According to r2SCAN+rVV10, a single Ge adatom on Ge(100)-(2×1), with one H on each dimer atom (remark: this method missed its lab check on barriers; the program warned about an electronic state) has an adatom migration barrier for hopping in the second most favourable direction of 1.394 eV.

At the rev-vdW-DF2 level, a single O adatom on clean InP(110) (remark: the same calculation in r2SCAN+rVV10 missed its lab check on barriers) shows an adatom migration barrier for hopping in the second most favourable direction of 1.907 eV.

At the r2SCAN+rVV10 level, a single Cu adatom on clean GaAs(110) (remark: this method missed its lab check on barriers; the search for paths was incomplete; the adatom is metastable, as it's lower once it enters or rearranges the surface) shows an adatom migration barrier for hopping in the second most favourable direction of 0.440 eV.

According to r2SCAN+rVV10, a single W adatom on Cu(110) under 1.5% of biaxial tension (remark: not checked against measurements; the adatom is metastable, as it's lower once it enters or rearranges the surface; functionals disagree on its spin) has an adatom migration barrier for hopping in the second most favourable direction of 1.738 eV and an adatom–substrate atom exchange barrier of 0.125 eV.

According to RPBE, a single W adatom on the Rh(110) surface (remark: the same calculation in r2SCAN+rVV10 missed its lab check on barriers; the adatom is metastable, as it's lower once it enters or rearranges the surface) has an adatom migration barrier for hopping in the second most favourable direction of 2.105 eV and an adatom–substrate atom exchange barrier of 0.401 eV.